hybrid DFT (HSE06) run on tetragonal calcium mercury cadmium selenide Ca2HgCdSe4 (space group I-42m, tetragonal), temperature: 300 finished: HSE06 κph(300 K) along the crystallographic c axis from the Peierls–Boltzmann equation = 0.97 W/mK
DFT (r2SCAN) run on rhombohedral neodymium oxide Nd2O3 (space group R-3c, rhombohedral) finished: r2SCAN-BTE κl ∥ a at 300 K = 9.27 W/mK, lattice thermal conductivity along the b axis at 300 K (BTE, r2SCAN) = 9.27 W/mK, lattice thermal conductivity along the c axis at 300 K (BTE, r2SCAN) = 7.40 W/mK, MFP below which phonons contribute 50% of κ_lat at 300 K (r²SCAN, BTE) = 81.0 nm, κL (avg., isotopically pure, 300 K, r2SCAN-BTE) = 8.75 W/mK, four-phonon contribution to the total scattering rate of heat-carrying phonons at 300 K (r2SCAN) = 4.09 %
AMSET (r²SCAN's bands fitted to HSE06's, with spin-orbit coupling) run on tetragonal magnesium cadmium zinc telluride MgCdZn2Te4 (space group I-4, tetragonal), temperature: 300, bands: hse06, carriers: electrons, doping: 19 finished: Seebeck coefficient calculated with AMSET at 300 K and an electron concentration of 10¹⁹ cm⁻³ = -98 μV/K, n-type PF_max at 300 K calculated with AMSET = 6.5 μW/(cm K²), maximum n-type power factor along the best axis at 300 K (AMSET) = 6.7 μW/(cm K²), AMSET n-type PF_best/PF_worst at 300 K and the optimal doping for the best axis = 1.1, ZT at optimal n-type doping (T = 300 K, assumed κL) = 0.17
r²SCAN+U run on orthorhombic Ga2Al2Sb2O9 (space group Pbam, orthorhombic) finished: incompressibility = 120 GPa
a fit to the RPA's screening (on r²SCAN's bands) run on tetragonal ordered Mg0.5Zn0.5S (space group P-4m2, tetragonal) finished: screening parameter μ = 1.23 Å⁻¹
DFT (r2SCAN) run on Y2AsO (space group Pmmn) finished: magnetization M = 0.0 μB/atom
DFT (r2SCAN) run on orthorhombic Cu2ZnGeTe4 (space group Pmn21, orthorhombic) finished: formation energy per atom = -0.2 eV atom⁻¹
DFT-PBEsol run on trigonal niobium vanadium indium carbide NbVInC (space group P-3m1, trigonal), (10-12) slab finished: work function Φ = 3.8 eV
hybrid DFT (HSE06) run on tetragonal Cu2ZnSiTe4 (space group I-4, tetragonal) finished: magnetization M = 0.0 μB/atom
DFT (r2SCAN) run on Sc2SbO (space group Pmmn) finished: formation energy per atom = -2.2 eV atom⁻¹
DFT (r2SCAN) run on tetragonal magnesium platinum germanide MgPt7Ge2 (space group I4/mmm, tetragonal) finished: blueshift of the highest-frequency Raman-active mode under 1% linear compression = 15.5 cm-1
r²SCANh run on Cu2Al2SeS3 (space group C2) finished: calculated electronic band gap = 2.8 eV
r²SCAN+rVV10 run on monoclinic Sr2P2Se6 (space group P21/c, monoclinic) finished: calculated density = 4.43 g/cm3, decomposition energy ΔEd (compound minus competing phases) = -154 meV/atom, E_coh = 3.86 eV atom⁻¹
DFT (r2SCAN) run on tetragonal intermetallic ScFe4Al8 (space group I4/mmm, tetragonal) finished: incompressibility = 123 GPa
DD-r²SCANH with spin-orbit coupling run on orthorhombic magnesium mercury telluride Mg2HgTe3 (space group Imm2, orthorhombic) finished: bandgap difference (lowest direct − fundamental, DD-r2SCANH) = 0.00 eV
r²SCAN, for the best-conducting or the mean polarisation run on Cu2HfIn (space group Fm-3m) (remark: above a zero of ε1 at 1.14 eV that is too damped to count) finished: lowest plasmon excitation energy (polarization-averaged or polarized along the best-conducting direction) = 13.84 eV
Boltzmann equation in the hybrid HSE06 run on monoclinic calcium lanthanum ruthenium oxide Ca2LaRuO6 (space group Pc, monoclinic) finished: relative weight of the Wigner coherence term in κ_lat at 300 K (BTE with the HSE06 hybrid functional) = 23.36 %, mean phonon Γ/ω (HSE06, 300 K) = 3.4 %
Boltzmann equation in r²SCAN, with Hg's mass set to 65.4 run on monoclinic magnesium mercury zinc selenide Mg2HgZn2Se5 (space group C2, monoclinic), temperature: 300, mass of: Hg, mass: 65.4 finished: average lattice thermal conductivity at 300 K (BTE, r2SCAN) with the atomic mass of one element changed = 4.60 W/mK, r2SCAN Boltzmann-transport lattice thermal conductivity κl along the best-conducting direction at 300 K after mass substitution on one element = 4.93 W/mK, minimum over directions of the lattice thermal conductivity κl at 300 K from r2SCAN Boltzmann transport with mass substitution on one element = 4.28 W/mK, κ_lat anisotropy ratio (max/min) at 300 K from the r2SCAN phonon BTE with mass substitution on a single element = 1.15, isotopically pure average lattice thermal conductivity at 300 K (r2SCAN, BTE, one element's mass changed) = 4.68 W/mK, r²SCAN BTE mode-averaged phonon linewidth normalized by frequency at 300 K with mass substitution on one element = 1.39 %
DFT-PBEsol run on V2SnC MAX phase (space group P63/mmc) finished: magnetization M = 0.0 μB/atom
r²SCAN+rVV10 run on rhombohedral HgGa4As4S (space group R3m, rhombohedral) finished: atomic volume = 23 Å³/atom
DFT (r2SCAN) run on tetragonal intermetallic Y3TaPd12 (space group P4/mmm, tetragonal) finished: calculated density = 10.75 g/cm3, decomposition energy ΔEd (compound minus competing phases) = 0 meV/atom, E_coh = 5.13 eV atom⁻¹, D(EF) = 0.18 per eV per atom
DFT (r2SCAN) run on monoclinic Ag2SiF6 (space group C2/m, monoclinic) finished: calculated density = 5.08 g/cm3, decomposition energy ΔEd (compound minus competing phases) = -45 meV/atom, E_coh = 4.18 eV atom⁻¹
DFT (r2SCAN) run on YZr4N6 (space group C2/m) finished: polarization contrast in reflectance at 633 nm = 1 points, average interband ε2 from 800 to 2500 nm = 3.8, average 700–1350 nm optical absorption per particle volume for a small spherical nanoparticle in water = 16.0 μm² per μm³, average 400–700 nm optical absorption per particle volume for a small spherical nanoparticle in water = 7.0 μm² per μm³
DFT (r2SCAN) run on perovskite HoGaO3 finished: calculated density = 8.66 g/cm3, decomposition energy ΔEd (compound minus competing phases) = 27 meV/atom
DFT (r2SCAN) run on triclinic DyMoO4Br (space group P-1, triclinic) finished: r2SCAN-BTE κl ∥ a at 300 K = 0.90 W/mK, lattice thermal conductivity along the b axis at 300 K (BTE, r2SCAN) = 0.86 W/mK, lattice thermal conductivity along the c axis at 300 K (BTE, r2SCAN) = 0.90 W/mK, MFP below which phonons contribute 50% of κ_lat at 300 K (r²SCAN, BTE) = 3.6 nm, κL (avg., isotopically pure, 300 K, r2SCAN-BTE) = 0.94 W/mK, four-phonon contribution to the total scattering rate of heat-carrying phonons at 300 K (BTE, r2SCAN) = 34.1 %
DFT (r2SCAN) run on orthorhombic lead magnesium oxide Pb2MgO5 (space group Cmcm, orthorhombic) finished: formation energy per atom = -1.4 eV atom⁻¹
DFT (r2SCAN) run on tetragonal intermetallic Zr2MoIn (space group P4/mmm, tetragonal) finished: calculated density = 7.98 g/cm3, decomposition energy ΔEd (compound minus competing phases) = 9 meV/atom, E_coh = 5.13 eV atom⁻¹, D(EF) = 0.55 per eV per atom
r²SCAN+rVV10 run on cubic ordered CdSe0.25S0.75 (space group P-43m, cubic), (2 1 0) slab finished: surface energy = 0.8 J m-2
r²SCAN+rVV10 run on tetragonal silver cadmium aluminum telluride AgCd2AlTe4 (space group I-42m, tetragonal) finished: r2SCAN-BTE κl ∥ a at 300 K = 2.11 W/mK, lattice thermal conductivity along the b axis at 300 K (BTE, r2SCAN) = 2.11 W/mK, lattice thermal conductivity along the c axis at 300 K (BTE, r2SCAN) = 2.11 W/mK, MFP below which phonons contribute 50% of κ_lat at 300 K (r²SCAN, BTE) = 96.8 nm, κL (avg., isotopically pure, 300 K, r2SCAN-BTE) = 2.12 W/mK, four-phonon contribution to the total scattering rate of heat-carrying phonons at 300 K (BTE, r2SCAN) = 27.5 %
Boltzmann equation in r²SCAN run on Be2C (space group Fm-3m) finished: fractional contribution of intermode tunnelling to κph at T = 300 K from the phonon Boltzmann equation in r2SCAN = 1.00 %, anisotropy factor κ_lat(max)/κ_lat(min) at T = 300 K from the BTE with the r2SCAN meta-GGA = 1.00, worst-direction phonon thermal conductivity kph at 300 K (Boltzmann transport, r2SCAN) = 108.93 W/mK, mode-averaged phonon linewidth normalized by frequency at 300 K with the r2SCAN meta-GGA = 0.5 %, directionally averaged lattice contribution to the thermal conductivity at 300 K (DFT, r2SCAN) = 108.93 W/mK [observed: thermal conductivity 20.9 W/(m K) (cubic)]
r²SCAN+rVV10 run on LiAuS (space group Fddd) finished: calculated electronic band gap = 1.6 eV
DFT (r2SCAN) run on orthorhombic yttrium ruthenium germanide Y3RuGe2 (space group Pnma, orthorhombic) finished: modulus of rigidity (G) = 40 GPa, Young's modulus (Y) = 103 GPa